Simulation summary

KIrTe2 [P-3m1]; SevenNet-l3i5 (machine-learned potential); V/N 28.9 Å³ per atom